DFT results

Calculations on the gas-phase reaction Al(iPr-amd)3 + H2O → Al(OH)(iPr-amd)2 + HiPr-amd (iPr-amd: N,N'-diisopropylacetamidinato) with r²SCAN-D4//PBE0-D3(BJ) (remark: not checked against measurements) yield a reaction enthalpy at 298 K of -10.2 kJ/mol.
With r²SCAN-D4//ωB97X-D3(BJ), we obtain for the protolytic ligand substitution of WCl$_5$(g) with CH$_3$CH(CH$_3$)OH(g) that produces W(CH$_3$CH(CH$_3$)O)Cl$_4$(g) and releases HCl(g) (remark: the same calculation in ωB97M-V missed its lab check on transition metals' reaction enthalpies; strong spin-orbit coupling is left out) a reaction enthalpy at 298 K of -52.3 kJ/mol.
Calculations on the gas-phase reaction Nb(NMe2)5 + NH3 → Nb(NH2)(NMe2)4 + HNMe2 with ωB97M-V//PBE0-D3(BJ) (remark: not checked against measurements) yield a reaction enthalpy at 298 K of -1.9 kJ/mol, a Gibbs energy of reaction at 298 K and 1 bar of -14 kJ/mol, a Gibbs energy of reaction at 500 K and 1 bar of -22 kJ/mol and a Gibbs energy of reaction at 700 K and 1 bar of -30 kJ/mol.
With ωB97M-V//ωB97X-D3(BJ), we obtain for the ligand redistribution TiBr$_4$(g) + SiH$_2$Cl$_2$(g) → TiHBr$_3$(g) + SiHBrCl$_2$(g) (remark: not checked against measurements) a reaction enthalpy at 298 K of 73.6 kJ/mol, a Gibbs energy of reaction at 100 °C and 1 bar of 63.7 kJ/mol, a Gibbs energy of reaction at 200 °C and 1 bar of 60.5 kJ/mol, a Gibbs energy of reaction at 300 °C and 1 bar of 57.2 kJ/mol and a Gibbs energy of reaction at 400 °C and 1 bar of 53.7 kJ/mol.